Calculated properties

InAlP2 (P-4m2), -1.6% uniaxial strain along [110]
functional: PBE
energy relative to the unstrained cell: 1.345 meV/atom
uniaxial stress, positive in tension: -1.080 GPa

BN (F-43m), +1% biaxial strain in the (001) plane, other dimensions held
functional: non-SCC DFTB (tight binding)
energy relative to the unstrained cell: 2.750 meV/atom
mean in-plane stress, positive in tension: 6.778 GPa

BaCu2Se2 (I4/mmm), -0.5% biaxial strain in the (001) plane
functional: r2SCAN
energy relative to the unstrained cell: 0.420 meV/atom
mean in-plane stress, positive in tension: -0.513 GPa

face-centered cubic palladium, +2.25% biaxial strain in the (001) plane, other dimensions held
functional: PET-OMat-S (machine-learned potential)
energy relative to the unstrained cell: 14.81 meV/atom
mean in-plane stress, positive in tension: 6.494 GPa

CdZnSe2 (P-4m2), -3% uniaxial strain along [001]
functional: PET-OMAD-S (machine-learned potential)
energy relative to the unstrained cell: 2.446 meV/atom
uniaxial stress, positive in tension: -0.982 GPa

2H-carborundum (P63mc), -2.25% biaxial strain in the (10-10) plane
functional: GFN1-xTB (tight binding)
energy relative to the unstrained cell: 17.04 meV/atom
mean in-plane stress, positive in tension: -10.99 GPa

hexagonal trisodium phosphide (P63/mmc), +2% biaxial strain in the (0001) plane
functional: PBEsol+D3(BJ)
energy relative to the unstrained cell: 4.338 meV/atom
mean in-plane stress, positive in tension: 1.551 GPa

LaAuGe (P63mc), +0.75% biaxial strain in the (0001) plane
functional: r2SCAN
energy relative to the unstrained cell: 1.198 meV/atom
mean in-plane stress, positive in tension: 1.245 GPa

tetragonal lead(II) titanate (P4mm), +1.6% biaxial strain in the (001) plane
functional: SevenNet-0 (machine-learned potential)
remark: doubtful: it relaxed to a cell whose proportions differ from the given one's by over 8%
energy relative to the unstrained cell: 2.995 meV/atom
mean in-plane stress, positive in tension: 2.032 GPa

ScGaAl2N4 (P-42m), +2.4% biaxial strain in the (001) plane
functional: PW91
energy relative to the unstrained cell: 7.897 meV/atom
mean in-plane stress, positive in tension: 4.331 GPa

antifluorite dimagnesium silicide, -2.25% biaxial strain in the (001) plane, other dimensions held
functional: SevenNet-l3i5 (machine-learned potential)
energy relative to the unstrained cell: 9.381 meV/atom
mean in-plane stress, positive in tension: -3.267 GPa

InBN2 (P-4m2), -3% biaxial strain in the (001) plane, other dimensions held
functional: PBEsol
energy relative to the unstrained cell: 28.93 meV/atom
mean in-plane stress, positive in tension: -16.28 GPa

Be2C (Fm-3m), -1.5% biaxial strain in the (001) plane
functional: PBEsol
energy relative to the unstrained cell: 5.808 meV/atom
mean in-plane stress, positive in tension: -9.462 GPa

BeZnSeTe (P3m1), +0.75% biaxial strain in the (0001) plane
functional: PBEsol
energy relative to the unstrained cell: 0.970 meV/atom
mean in-plane stress, positive in tension: 1.001 GPa

B3 aluminium arsenide, -3.6% uniaxial strain along [110]
functional: PET-OMAD-S (machine-learned potential)
energy relative to the unstrained cell: 9.751 meV/atom
uniaxial stress, positive in tension: -3.793 GPa

AlB2-type ScB2 (P6/mmm), +1.6% biaxial strain in the (10-10) plane
functional: CHGNet 0.3.0 (machine-learned potential)
energy relative to the unstrained cell: 5.047 meV/atom
mean in-plane stress, positive in tension: 4.660 GPa

B2 ScRu, -0.5% biaxial strain in the (001) plane
functional: PET-MAD-S 1.6 (machine-learned potential)
energy relative to the unstrained cell: 0.539 meV/atom
mean in-plane stress, positive in tension: -1.188 GPa

t-zirconium(IV) oxide, +3% uniaxial strain along [110]
functional: rigid-ion Morse (force field)
remark: doubtful
energy relative to the unstrained cell: 18.91 meV/atom
uniaxial stress, positive in tension: 18.13 GPa

fluorite-type CoSi2 (Fm-3m), +1.5% uniaxial strain along [001], other dimensions held
functional: PET-MAD-S 1.6 (machine-learned potential)
energy relative to the unstrained cell: 1.719 meV/atom
uniaxial stress, positive in tension: 2.972 GPa

aluminium antimonide (AlSb) (F-43m), +1.5% uniaxial strain along [001]
functional: SCAN
energy relative to the unstrained cell: 1.222 meV/atom
uniaxial stress, positive in tension: 0.941 GPa

molybdenum (Mo) (Im-3m), +4.5% shear strain between [001] and [110]
functional: PET-OMat-S (machine-learned potential)
energy relative to the unstrained cell: 9.352 meV/atom
shear stress: 4.280 GPa

B2NP (P-4m2), +4.5% uniaxial strain along [001]
functional: PET-MAD-S 1.6 (machine-learned potential)
energy relative to the unstrained cell: 21.86 meV/atom
uniaxial stress, positive in tension: 18.17 GPa

alpha-gallium mononitride, -2.25% biaxial strain in the (0001) plane, other dimensions held
functional: Stillinger-Weber (force field)
energy relative to the unstrained cell: 18.41 meV/atom
mean in-plane stress, positive in tension: -11.93 GPa

zinc-blende InP (F-43m), -1% biaxial strain in the (110) plane
functional: GFN1-xTB (tight binding)
energy relative to the unstrained cell: 1.852 meV/atom
mean in-plane stress, positive in tension: -1.126 GPa

rutile SnO2 (P42/mnm), -2.4% biaxial strain in the (001) plane
functional: PET-MAD-S 1.6 (machine-learned potential)
energy relative to the unstrained cell: 14.54 meV/atom
mean in-plane stress, positive in tension: -8.307 GPa

InAlO3 (R3m), -1% biaxial strain in the (0001) plane
functional: rev-vdW-DF2
energy relative to the unstrained cell: 2.718 meV/atom
mean in-plane stress, positive in tension: -3.613 GPa

delta′-NbN (P63/mmc), -1.2% biaxial strain in the (0001) plane
functional: PET-MAD-S 1.6 (machine-learned potential)
energy relative to the unstrained cell: 6.104 meV/atom
mean in-plane stress, positive in tension: -7.868 GPa

calcium dicarbide-I, +1.5% uniaxial strain along [110]
functional: PBEsol+D3
energy relative to the unstrained cell: 1.066 meV/atom
uniaxial stress, positive in tension: 1.471 GPa

α-Zr2N2S, +3% biaxial strain in the (0001) plane, other dimensions held
functional: r2SCAN
energy relative to the unstrained cell: 31.42 meV/atom
mean in-plane stress, positive in tension: 10.83 GPa

Zn2STe (P3m1), -3% biaxial strain in the (0001) plane, other dimensions held
functional: MACE-MPA-0+D3(BJ) (machine-learned potential)
energy relative to the unstrained cell: 19.07 meV/atom
mean in-plane stress, positive in tension: -4.628 GPa

tetragonal platinous sulfide, -2% biaxial strain in the (001) plane
functional: PET-OMat-S (machine-learned potential)
energy relative to the unstrained cell: 6.183 meV/atom
mean in-plane stress, positive in tension: -2.756 GPa

rutile magnesium difluoride (P42/mnm), -2% uniaxial strain along [001]
functional: PET-MAD-S 1.6 (machine-learned potential)
energy relative to the unstrained cell: 2.466 meV/atom
uniaxial stress, positive in tension: -3.655 GPa